{"formula": "gas-phase oxidative addition Pt(CH3)2(cod) + Cl2 → Pt(CH3)2(cod)Cl2", "case": "cod: 1,5-cyclooctadiene", "xc": "transition-state theory with Eckart tunneling on PW6B95-D3(BJ)//ωB97X-D3(BJ)", "remark": "the same calculation in ωB97M-V missed its lab check on rates; may be far slower at low pressure", "log10 k at 100 °C (high-pressure limit, k in cm³ molecule⁻¹ s⁻¹)": -25.9, "log10 k at 200 °C (high-pressure limit, k in cm³ molecule⁻¹ s⁻¹)": -23.3, "log10 k at 300 °C (high-pressure limit, k in cm³ molecule⁻¹ s⁻¹)": -21.6, "log10 k at 400 °C (high-pressure limit, k in cm³ molecule⁻¹ s⁻¹)": -20.4}